formula  system  theory  remark  ⁷¹Ga quadrupole coupling C_Q (eQV_zz/h) [MHz]  quadrupolar asymmetry parameter η_Q
low-density amorphous InGaZnO₄ (4.75 g/cm³)  Ga atom (neighbours O at 1.79, 1.88 and 1.99 Å; H at 1.56 Å; nearest metal Ga at 3.02 Å; 1.56 Å from the defect) at interstitial H (charge -1; as H on metal; nearest metals Ga at 1.6 Å, Ga at 3.3 Å, Zn at 3.5 Å, Zn at 3.5 Å and Ga at 3.6 Å)  HSE06 on r2SCAN geometries  such values missed their lab check; a learned potential made the glass; usually not the lowest form at this charge; includes a lasting rearrangement of the glass  34.5  0.81